Calculations on largely disordered RuZr in contact with amorphous HfO<sub>2</sub>, interfacial oxygen 4.5 nm⁻² with DFT-r2SCAN (remark: a learned potential made the glass) yield a vacuum work function of the electrode cleaved from the insulator of 4.000 eV.
Calculations on hexagonal Pt<sub>2</sub>B(0001) on cubic GaAs(111)B with r2SCAN+rVV10 yield a minimum interfacial distance of 2.46 Å and an interfacial dipole of -0.13 eV.
With r2SCAN+rVV10, we obtain for Nb(110) on WSi2(110) (molybdenum disilicide structure) (remark: this method failed its lab check) a W<sub>sep</sub> of 4.80 J/m², a work of adhesion (limited to the metal's work of cohesion) of 4.80 J/m² and an equilibrium contact angle of 20 °.
With HSE06 + SOC, we obtain for InAs0.1875P0.8125/InAs0.4375P0.5625 on InP(001) an electron barrier from the first layer into the second layer of -0.112 eV, a hole barrier from the first layer into the second layer of -0.158 eV, a calculated band gap E<sub>g</sub> of the first layer of 1.166 eV and a calculated band gap E<sub>g</sub> of the second layer of 0.896 eV.
Calculations on hexagonal V<sub>2</sub>AlC(0001) on monoclinic As<sub>2</sub>Se<sub>3</sub>(010) with r2SCAN+rVV10 (remark: this method failed a lab check: work of separation) yield a W<sub>sep</sub> of 3.34 J/m².
Calculations on PtTeSe on Cu2WS4 with HSE06 with r2SCAN's spin-orbit shift yield a calculated band gap E<sub>g</sub> of the bottom layer of 2.485 eV and a calculated band gap E<sub>g</sub> of the top layer of 1.131 eV.
With r2SCAN with HSE06 band edges, we obtain for W<sub>3</sub>Be in contact with amorphous HfO<sub>2</sub> (remark: a learned potential made the glass; doubtful) a p-SBH of 4.108 eV.
Calculations on a vertical ZrNCl/BiClTe heterostructure of monolayers with r2SCAN+rVV10 with HSE06 band edges (remark: this method failed a lab check: barrier for holes) yield a hole barrier from the bottom layer into the top layer of 1.461 eV.
With r2SCAN+rVV10 with HSE06 band edges, we obtain for Pm-3m SrMg(110) on P2/c InNbO4(110) (remark: this method failed a lab check: a barrier's change between two metals on one substrate) an n-SBH of 0.34 eV and a p-SBH of 4.53 eV.
Calculations on ZnO(0001) with an YRh<sub>2</sub> overlayer with DFT-r2SCAN yield an interfacial energy per unit area (γ<sub>int</sub>) of -3.01 J/m².
With r2SCAN+rVV10, we obtain for F-43m GaAs(110) on R-3c AlF3(10-14) a W<sub>sep</sub> of 0.57 J/m², a minimum interfacial distance of 2.06 Å and an interfacial dipole of -1.57 eV.
Calculations on Sr0.5Pb0.5TiO3/KNb0.25Sb0.75O3 on PbTiO3(001) with a dielectric-dependent hybrid + SOC yield a hole barrier from the first layer into the second layer of 1.757 eV, a calculated band gap E<sub>g</sub> of the first layer of 2.577 eV and a calculated band gap E<sub>g</sub> of the second layer of 3.473 eV.
Calculations on P6/mmm LaGa2(10-11) on Cmcm YGe3(001) with r2SCAN+rVV10 yield a W<sub>sep</sub> of 1.68 J/m², a minimum interfacial distance of 2.52 Å and a ΔΦ (film relative to the substrate) of -0.43 eV.
Calculations on the β-Ga<sub>2</sub>O<sub>3</sub>/β-Al<sub>1.25</sub>In<sub>0.5</sub>Ga<sub>0.25</sub>O<sub>3</sub> heterojunction on a (010) β-Ga<sub>2</sub>O<sub>3</sub> substrate with a dielectric-dependent hybrid + SOC yield an electron barrier from the first layer into the second layer of 0.429 eV, a calculated band gap E<sub>g</sub> of the first layer of 5.041 eV and a calculated band gap E<sub>g</sub> of the second layer of 5.590 eV.
With r2SCAN+rVV10, we obtain for Mn5Si3-type Y<sub>5</sub>Si<sub>3</sub>(10-10) on tetragonal HfO<sub>2</sub>(100) a minimum interfacial distance of 2.22 Å and an interfacial dipole of 1.01 eV.
Calculations on S in place of Ge at the interface of NiGe(001) on Ge(001) (1.03×10¹⁴ per cm²) with DFT-HSE06 (remark: the Fermi level reaches a band edge; a coarse k-mesh; an idealized interface; the same calculation in r2SCAN failed its lab check) yield a ΔΦ<sub>Bn</sub> (doped − undoped) of 0.03 eV.